DFT results

Sc₂Ni₃Si(101̄0) (space group P6₃/mmc, No. 194), 8.6 Å slab by r2SCAN → computed Eg 0.00 eV